DFT results

formula	space group	system	functional	result
Au2PdSn3	R-3c	-	DFT (PBEsol)	formation energy per atom -0.33 eV atom⁻¹
Zn4InGaO7	P6_3/mmc	-2.4% equibiaxial strain in (0001)	DFT (PBE)	relative change in the (0001) interplanar spacing 2.021 %
CrIr3	Pm-3m	-	DFT (PBE)	density of states within about 0.2 eV of the Fermi energy 0.733 states/eV per atom; average electron speed at the Fermi level 5.549 10⁵ m/s; spin polarization near the Fermi level 42.37 %; largest local spin magnetic moment μ_spin 1.687 μB
zinc-blende InP	F-43m	-3% uniaxial strain along [110]	PBE+D3(BJ)	strain energy per atom 6.399 meV per atom; uniaxial stress σ (positive in tension) -2.679 GPa